First-principles data

As dangling bond (backed by two Ga and one Al) with added NH2 near the interface of Al2O3 on As-terminated GaAs(001), 1.0 Å into the GaAs from interface 2, the lower As-terminated (001) face of GaAs against Al2O3 | HISS (remark: one site in one model; a metastable level in HSE06; a lower structure may be missing; the passivant also bonds to other atoms; includes a wider rearrangement of the stack; the same calculation in HSE06 missed its lab check) | +2/+1 trap level above the GaAs valence band edge 0.13 eV